Within HSE06, a Ge vacancy near the interface of SiO2 on Si0.5Ge0.5(001) strained to Si (3.7 Å into the Si0.5Ge0.5 from interface 1, at a site bonded to 1 Ge + 3 Si) (remark: one site in one model; shallow levels aren't counted) is found to have a lowest-energy charge state with the Fermi level at the Si0.5Ge0.5 valence band edge of 0.00 e and a q (EF at Si0.5Ge0.5 CBM) of -2 e.